{"formula": "monoclinic AuAg3S2", "sg": "C2/c", "case": "O_i[0], 24-atom supercell, referenced to the pure elements", "xc": "PBEsol", "formation energy [eV]": -0.05}
{"formula": "Co2NiAl3", "sg": "P3m1", "case": "(11-20) surface, 8.1 Å film", "xc": "HSE06", "net magnetic moment μ [μB/atom]": 0.58}
{"formula": "cubic TlLu3C", "sg": "Pm-3m", "case": "La_Lu, sublattice concentration 1/24", "xc": "r²SCAN+SOC", "DOS within ~0.4 eV of E_F [states/eV per atom]": 0.181}
{"formula": "rhombohedral AlZr2N", "sg": "R-3m", "case": "Al_Zr[0], 52-atom supercell, referenced to the pure elements", "xc": "optB88-vdW", "remark": "doubtful: it includes the strain energy of another functional's geometry", "formation energy [eV]": 1.92}